Simulation summary

Ga8Te2Se5S (space group P3m1), -0.5% uniaxial strain along [11-20] by PBE+D3(BJ) → hole mass (harmonic mean over directions) 0.272 m_e, energy relative to the unstrained cell 0.192 meV/atom, uniaxial stress, positive in tension -0.408 GPa